{"compound": "ZrGeTe", "space_group": "P4/nmm", "system": "(001) slab, Te-terminated, with Zr beneath", "method": "r2SCAN", "work function φ [eV]": 4.77}
{"compound": "thortveitite-type scandium pyrogermanate", "system": "(111) slab, O-terminated, with O and Sc beneath, from the bulk band edges", "method": "r2SCAN", "electron affinity [eV]": 2.34}
{"compound": "K2Pb(OH)6", "space_group": "R-3", "system": "(0001) surface, ending in 3 H over 3 O", "method": "r2SCAN", "theoretical band gap energy at the crystal face [eV]": 2.81}
{"compound": "BeO", "space_group": "P63mc", "system": "Zr migration by the interstitial mechanism, wurtzite, charge +2", "method": "r2SCAN", "remark": "If the spin changes on the way, to 2 unpaired electrons, the barrier in r2SCAN could be as low as 1.98 eV", "barrier to migration along the (0 0 1) plane [eV]": 2.15, "upper bound to the energy barrier for migration in three dimensions [eV]": 2.54}